Computed values

## B2 O5 Zn2 (#5)
HSE06 results
volume: 10.7 Å³ per atom

## Cd(NH3)(NH2)I (Cm)
HSE06 results
theoretical band gap: 2.96 eV

## tetragonal TlInSe<sub>2</sub> (#140)
rev-vdW-DF2 results
net moment: 0.00 μB per atom

## Hf1 O4 Pb2 (#15)
PBE results
volume: 20.2 Å³ per atom

## Li2 O2 Zn1 (#8)
HSE06 results
theoretical band gap: 3.81 eV

## CuGaO2 (Pna21)
r2SCAN results
density: 5.76 g/cm³
energy above competing phases: 174 meV/atom
cohesive energy: 4.44 eV/atom
observed: CuGaO2 (R-3m): density 6.034 g/cm³ (X-ray)

## U2ReB6 (Pbam)
r2SCAN results
largest atomic moment: 1.57 μB
magnetisation: 0.00 T
size of the spin polarisation at Fermi level: 0.0 %
lead of parallel spins over the best other order: -26 meV per magnetic atom

## Cr4 Na1 S8 V1 (#8)
r2SCAN results
net moment: 0.00 μB per atom